## Sn2Ge2Si9C (space group Cm, monoclinic)
r2SCAN meta-GGA results
ρ: 3.772 g/cm^3
mean NN distance: 2.275 angstrom
cell length a: 16.73 angstrom
b lattice parameter: 3.845 angstrom
lattice parameter c: 9.530 angstrom
cell angle beta (conventional cell): 111.6 °

## PtSeS (space group P3m1, trigonal)
HSE06+D3(BJ) results
computed band gap: 0.43 eV

## Pb2HgS3 (lead mercury sulfide) (space group C2/m, monoclinic), (100) surface, film 18.0 angstroms in thickness
DFT (PBEsol) results
EA: 4.02 eV

## intermetallic Sc3MnNi2 (space group P4/mmm, tetragonal)
HSE06 hybrid DFT results
magnetic moment per atom: 0.81 μ_B/atom

## intermetallic LaZnSn (space group P63/mmc, hexagonal)
HSEsol results
DOS near EF (about ±0.4 eV): 0.182 states/eV per atom

## cubic SrRuO3 (space group Pm-3m)
HISS results
computed band gap: 0.00 eV
lab value: SrRuO3 (phase not stated): band gap = 0 eV (metallic, no gap)

## intermetallic YScSn (space group P4/nmm, tetragonal), neutral Sn_Sc, 24-atom simulation cell, with respect to the elemental phases
DFT (PBEsol) results
formation enthalpy: -0.14 eV

## BaNi4O8 (barium nickel oxide) (space group R-3m, rhombohedral)
r2SCAN meta-GGA results
remark: doubtful: the cell's symmetry or starting geometry may have kept it from a lower structure
DOS near EF (about ±0.4 eV): 0.388 states/eV per atom
electron spin polarization in an energy window around EF: 13.75 %
largest local spin magnetic moment μ_spin: 1.649 Bohr magnetons

## Nb4CrN5 (niobium chromium nitride) (space group I4/m, tetragonal)
r2SCAN+rVV10 results
magnetic moment per atom: 0.27 μ_B/atom

## intermetallic MnAu3 (space group P63/mmc, hexagonal), (0001) surface, film 11.7 angstroms in thickness
optPBE-vdW results
remark: not the ground state
vacuum work function: 5.00 eV

## CoSe2 (cobalt selenide), (001) slab, roughly 10 Å in thickness, outermost Se sites occupied by S
DFT-LDA results
magnetic moment per atom: 0.12 μ_B/atom

## Pb3SnO (lead tin oxide) (space group Pm-3m, cubic)
DFT (PBEsol) results
bulk elastic modulus: 62 GPa

## intermetallic Ta8Pt (space group I4/mmm, tetragonal), (100) surface, film 19.2 angstroms in thickness
HSE06 hybrid DFT results
remark: doubtful: it includes the strain energy of another functional's geometry
E_surf: 3.39 J/m²

## intermetallic Ta2WMo (space group Fm-3m, cubic), Mn_Mo, substitution level 1/8
rSCAN results
remark: doubtful: it includes the strain energy of another functional's geometry
substitution energy: 0.51 eV

## Hf4Co7Ge6 (hafnium cobalt germanide) (space group Im-3m, cubic), Cd_Ge, 8.33% Cd doping
OFR2 results
DOS near EF (about ±0.4 eV): 0.440 states/eV per atom

## B5N3PAs (space group Imm2), Si substituting for P, 1 in 5
HSE06 hybrid DFT results
computed highest occupied to lowest unoccupied eigenvalue gap: 0.000 eV